Simulation summary

Compound & Symmetry & Case & Theory & Co–N nearest-neighbour bond length for charge +4 [angstrom] & Co–N nearest-neighbour bond length for charge +3 [angstrom] & Co–N nearest-neighbour bond length for charge +1 [angstrom] & Co–N nearest-neighbour bond length for charge 0 [angstrom] \\
\hline
orthorhombic Ta$_{3}$N$_{5}$ & No. 63 & point defect $\mathrm{Co_{i}}$ & DFT-r2SCAN & 2.00 & 2.02 & 2.01 & 2.00 \\